InSc3O6 [Pm], at 4 gigapascals by r²SCAN -> electron effective mass m* 0.53 mₑ
rock-salt strontium monoselenide [Fm-3m], (001) biaxial strain, ε = +3% by DFT-LDA (remark: doubtful) -> electron effective mass m* 0.38 mₑ
Sn3S4Se2 [P-3m1] by GGA-PBE -> electron effective mass m* 0.35 mₑ
spinel cadmium indium oxide [Fd-3m], (110) biaxial strain, ε = +2.25% by GGA-PBE -> electron effective mass m* 0.14 mₑ